We ran transition-state theory on optB88-vdW//r2SCAN+rVV10 on (2,4-dimethylpentadienyl)(ethylcyclopentadienyl)ruthenium adsorbed on a full inhibitor layer of trimethoxy(propyl)silane (bound by Si(nPr)(OMe)3 → SiC6H15O3* + ½ H2; 1.9 per nm²), less one molecule per cell, on clean Ru(0001) (surface cell area 1.57 nm²) (remark: not checked against measurements; with estimated vibrations) and found that its Arrhenius activation energy of molecular desorption at 250 °C is 1.32 eV, its log10(k_des/s⁻¹) for molecular desorption at 150 °C is 2.3, its log10(k_des/s⁻¹) for molecular desorption at 250 °C is 5.3 and its log10(k_des/s⁻¹) for molecular desorption at 350 °C is 7.3. We ran transition-state theory on optB88-vdW//r2SCAN+rVV10 on bis(ethylbenzene)molybdenum adsorbed on a full inhibitor layer of (dimethylamino)trimethylsilane (bound by SiMe3(NMe2) + H* → SiC3H9* + C2H7N; 2.8 per nm²), less one molecule per cell, on a-SiO2 with a surface OH coverage of 4.1 per nm² (surface cell area 1.45 nm²) (remark: not checked against measurements; one patch of a glass that a learned potential made; the slab has a lower form; with estimated vibrations) and found that its Arrhenius activation energy of molecular desorption at 250 °C is 1.06 eV, its log10(k_des/s⁻¹) for molecular desorption at 150 °C is 5.8, its log10(k_des/s⁻¹) for molecular desorption at 250 °C is 8.3 and its log10(k_des/s⁻¹) for molecular desorption at 350 °C is 9.9. We ran transition-state theory on r2SCAN+rVV10 on WCl5 adsorbed on a full inhibitor layer of acetylacetone (enol) (bound by Hacac → C5H7O2* + ½ H2; 3.4 per nm²) on bare TiN(100) surface (surface cell area 1.78 nm²) (remark: not checked against measurements; each molecule is taken to wait as the bound ion; the adsorbed precursor is ionized, so this holds only at about one per cell; with estimated vibrations) and found that its Arrhenius activation energy of molecular desorption at 400 °C is 1.65 eV, its log10 of the pre-exponential for desorption of the adsorbed molecule without reaction, in s⁻¹, at 400 °C is 17.0, its log10(k_des/s⁻¹) for molecular desorption at 250 °C is 1.1, its log10(k_des/s⁻¹) for molecular desorption at 400 °C is 4.6 and its log10(k_des/s⁻¹) for molecular desorption at 550 °C is 6.9. We ran transition-state theory on HSE06-D3(BJ)//r2SCAN+rVV10 on dicarbonyl(cyclopentadienyl)(ethyl)ruthenium adsorbed on amorphous Si3N4 with 4.3 NH2 and 4.3 NH per nm² (1.16 nm² cell) (remark: not checked against measurements; one patch of a glass that a learned potential made; the slab has a lower form) and found that its Arrhenius activation energy of molecular desorption at 250 °C is 0.80 eV, its log10(k_des/s⁻¹) for molecular desorption at 150 °C is 8.2, its log10(k_des/s⁻¹) for molecular desorption at 250 °C is 10.0, its log10(k_des/s⁻¹) for molecular desorption at 350 °C is 11.2 and its log10(k_des/s⁻¹) for molecular desorption at 450 °C is 12.1. When (cyclopentadienyl)tris(dimethylamido)hafnium adsorbed on a full inhibitor layer of diethyl sulfide (bound by Et2S → C4H9S* + ½ H2; 2.7 per nm²), less one molecule per cell, on clean Cu(111) (surface cell area 1.48 nm²) is calculated with transition-state theory on r2SCAN+rVV10 (remark: not checked against measurements; with estimated vibrations), the Arrhenius activation energy of molecular desorption at 250 °C is 0.88 eV, the log10 of the pre-exponential for desorption of the adsorbed molecule without reaction, in s⁻¹, at 250 °C is 19.1, the log10(k_des/s⁻¹) for molecular desorption at 150 °C is 8.6, the log10(k_des/s⁻¹) for molecular desorption at 250 °C is 10.7 and the log10(k_des/s⁻¹) for molecular desorption at 350 °C is 12.0. We ran transition-state theory on rev-vdW-DF2//r2SCAN+rVV10 on bis(cyclopentadienyl)dimethylhafnium adsorbed on a full inhibitor layer of trimethoxy(propyl)silane (bound by Si(nPr)(OMe)3 + H* → SiC5H13O2* + CH4O; 2.5 per nm²), less one molecule per cell, on a-HfO2 with a surface OH coverage of 6.7 per nm² (surface cell area 1.19 nm²) (remark: not checked against measurements; one patch of a glass that a learned potential made; with estimated vibrations) and found that its Arrhenius activation energy of molecular desorption at 250 °C is 0.80 eV, its log10(k_des/s⁻¹) for molecular desorption at 150 °C is 8.2, its log10(k_des/s⁻¹) for molecular desorption at 250 °C is 10.1 and its log10(k_des/s⁻¹) for molecular desorption at 350 °C is 11.3. We ran transition-state theory on rev-vdW-DF2//r2SCAN+rVV10 on pyridine adsorbed on bare C54-TiSi2(001) (1.57 nm² cell) (remark: not checked against measurements; the slab has a lower form) and found that its Arrhenius activation energy of molecular desorption at 250 °C is 1.42 eV, its log10(k_des/s⁻¹) for molecular desorption at 150 °C is 1.0, its log10(k_des/s⁻¹) for molecular desorption at 250 °C is 4.3, its log10(k_des/s⁻¹) for molecular desorption at 350 °C is 6.4 and its log10(k_des/s⁻¹) for molecular desorption at 450 °C is 8.0. We ran transition-state theory on rev-vdW-DF2//r2SCAN+rVV10 on pentanenitrile adsorbed on clean W(110) (surface cell area 1.13 nm²) (remark: this method missed its lab check on desorption) and found that its Arrhenius activation energy of molecular desorption at 250 °C is 3.65 eV, its log10(k_des/s⁻¹) for molecular desorption at 150 °C is -24.5, its log10(k_des/s⁻¹) for molecular desorption at 250 °C is -16.2, its log10(k_des/s⁻¹) for molecular desorption at 350 °C is -10.5 and its log10(k_des/s⁻¹) for molecular desorption at 450 °C is -6.5. We ran transition-state theory on HSE06-D3(BJ)//r2SCAN+rVV10 on HfCl4 adsorbed on a full inhibitor layer of butylphosphonic acid (bound by BuPO3H2 + OH* → PC4H10O3* + H2O; 3.4 per nm²), less one molecule per cell, on amorphous MoO3 with an OH density of 4.1 nm⁻², as a model of native Mo oxide (surface cell area 1.46 nm²) (remark: not checked against measurements; one patch of a glass that a learned potential made; the reference layer relaxed to a lower form; with estimated vibrations) and found that its Arrhenius activation energy of molecular desorption at 250 °C is 1.23 eV, its log10(k_des/s⁻¹) for molecular desorption at 150 °C is 3.1, its log10(k_des/s⁻¹) for molecular desorption at 250 °C is 6.0 and its log10(k_des/s⁻¹) for molecular desorption at 350 °C is 7.8. We ran transition-state theory on optB88-vdW//r2SCAN+rVV10 on (diisopropylamino)silane adsorbed on a full inhibitor layer of (dimethylamino)trimethylsilane (bound by SiMe3(NMe2) → SiC5H14N* + ½ H2; 2.0 per nm²), less one molecule per cell, on clean Mo(110) (surface cell area 1.54 nm²) (remark: not checked against measurements; with estimated vibrations) and found that its Arrhenius activation energy of molecular desorption at 250 °C is 3.11 eV, its log10(k_des/s⁻¹) for molecular desorption at 150 °C is -18.4, its log10(k_des/s⁻¹) for molecular desorption at 250 °C is -11.3 and its log10(k_des/s⁻¹) for molecular desorption at 350 °C is -6.5. When GaCl3 adsorbed on a full inhibitor layer of (dimethylamino)trimethylsilane (bound by SiMe3(NMe2) + H* → SiC3H9* + C2H7N; 2.7 per nm²) on amorphous Al2O3 with 7.2 OH per nm² (1.11 nm² cell) is calculated with transition-state theory on HSE06-D3(BJ)//r2SCAN+rVV10 (remark: not checked against measurements; one patch of a glass that a learned potential made; the slab has a lower form; with estimated vibrations), the Arrhenius activation energy of molecular desorption at 250 °C is 1.40 eV, the log10(k_des/s⁻¹) for molecular desorption at 150 °C is 1.4, the log10(k_des/s⁻¹) for molecular desorption at 250 °C is 4.6 and the log10(k_des/s⁻¹) for molecular desorption at 350 °C is 6.7. When HfCl4 adsorbed on a full inhibitor layer of trimethoxy(propyl)silane (bound by Si(nPr)(OMe)3 + H* → SiC5H13O2* + CH4O; 2.0 per nm²) on a-TiO2 with a surface OH coverage of 4.1 per nm² (surface cell area 1.46 nm²) is calculated with transition-state theory on HSE06-D3(BJ)//r2SCAN+rVV10 (remark: not checked against measurements; it binds more strongly between the inhibitors; one patch of a glass that a learned potential made; with estimated vibrations), the Arrhenius activation energy of molecular desorption at 250 °C is 1.41 eV, the log10(k_des/s⁻¹) for molecular desorption at 150 °C is 1.7, the log10(k_des/s⁻¹) for molecular desorption at 250 °C is 4.9 and the log10(k_des/s⁻¹) for molecular desorption at 350 °C is 7.1.